First-principles data

[r2SCAN+rVV10] SiH3(NMe2) adsorbed on bare α-quartz SiO2(0001), closed by siloxane bridges, 0.70 intact molecules per nm²: smallest interatomic distance between non-bonded adsorbate Si and surface O atoms = 3.20 Å, maximum adsorption-induced Si–N bond length change = 0.011 Å